Ti$_2$GaCuO$_6$ [R3], (10$\bar{1}$0) biaxial strain, ε = -1.2% | GGA-PBEsol (remark: doubtful) | directional harmonic mean hole mass ⟨1/m$_h$*⟩⁻¹ 3.939 m₀